Calculated properties

Sc5CoRh4 (space group P4/mmm) / r2SCAN meta-GGA / total magnetic moment per atom: 0.00 μB per atom
Mn2FeSnO6 (space group P1) / r²SCAN+U / total magnetic moment per atom: 0.40 μB per atom
Ba5Mg3 (space group P4/mmm) / r2SCAN meta-GGA / total magnetic moment per atom: 0.04 μB per atom
Fr3MnH6 (space group Fm-3m) / r2SCAN meta-GGA / total magnetic moment per atom: 0.40 μB per atom
La6CoIn2N (space group P-1) / r2SCAN meta-GGA / total magnetic moment per atom: 0.00 μB per atom
Y4MnSe7 (space group Cm) / r²SCAN+rVV10 / total magnetic moment per atom: 0.00 μB per atom
CaLa2Zn (space group P4mm) / r2SCAN meta-GGA / total magnetic moment per atom: 0.18 μB per atom
V12NiSn3 (space group Pmmm) / r2SCAN meta-GGA / total magnetic moment per atom: 0.00 μB per atom
Sr2Mn2CuAs2O2 (space group I-4m2) / r2SCAN meta-GGA / total magnetic moment per atom: 0.01 μB per atom
Gd3UO7 (space group P-1) / r²SCAN+U / total magnetic moment per atom: 0.73 μB per atom
Tl2PbMnBr6 (space group R-3) / r²SCAN+U+rVV10 / total magnetic moment per atom: 0.00 μB per atom
CsNpVI6 (space group P312) / r²SCAN+U / total magnetic moment per atom: 0.78 μB per atom
LaCeGe4 (space group I-4m2) / r2SCAN meta-GGA / total magnetic moment per atom: 0.00 μB per atom
C20H18Cr (space group P21/c) / r²SCAN+rVV10 / total magnetic moment per atom: 0.00 μB per atom
MgMnP2O7 (space group C2) / r²SCAN+U / total magnetic moment per atom: 0.00 μB per atom
Li8NpO6 (space group R-3) / r²SCAN+U / total magnetic moment per atom: 0.20 μB per atom
TaV2Ge6 (space group C222) / r2SCAN meta-GGA / total magnetic moment per atom: 0.10 μB per atom
Cs2Pb2UTe6 (space group C2/m) / r²SCAN+rVV10 / total magnetic moment per atom: 0.00 μB per atom
Gd2SnAt2 (space group P-3m1) / r²SCAN+rVV10 / total magnetic moment per atom: 0.00 μB per atom
C18H14Cl2CoN4 (space group Pc) / r²SCAN+rVV10 / total magnetic moment per atom: 0.08 μB per atom
PaBr2Cl2 (space group Cmmm) / r²SCAN+rVV10 / total magnetic moment per atom: 0.00 μB per atom
Hf3Zr2Co2 (space group C2/m) / r2SCAN meta-GGA / total magnetic moment per atom: 0.22 μB per atom
Sc2Fe2GeSiB (space group Cm) / r2SCAN meta-GGA / total magnetic moment per atom: 0.02 μB per atom
C16H8MnN10O4 (space group P21/c) / r²SCAN+rVV10 / total magnetic moment per atom: 0.13 μB per atom